Simulation summary

With DFT (r2SCAN), we obtain for V_O near the SiO₂/4H-SiC(112̄0) interface (3.0 Å into the amorphous SiO2 from interface 2, at a site bonded to 2 Si) (remark: one site in one model; shallow levels aren't counted) a stable charge state across the 4H-SiC band gap of 0.00 e.